Computed values

| crystal | system | functional | remark | result |
|---|---|---|---|---|
| O-doped Σ5 (001) twist grain boundary in fcc Ir | solute on the Ir site 0.3 Å away from the interface plane, boundary area of 0.74 nm² per solute atom | r2SCAN | this method missed its lab check; the solute relaxes over 1 Å off that site | segregation energy relative to a substitutional site in bulk Ir (negative = favorable segregation) -1.39 eV |
| Cl segregant at the N-terminated Ir(111)/WC-type TaN(0001) coincidence interface | one solute atom per 1.02 nm², with TaN strained 2.7% and 2.7% to fit a 16:13 surface-cell match at 13.9° rotation | PBEsol | not checked against measurements; an idealized interface, with no sites tried inside the TaN | E_seg at the most favorable segregation site, relative to a substitutional site in bulk Ir (negative if bound) -3.64 eV |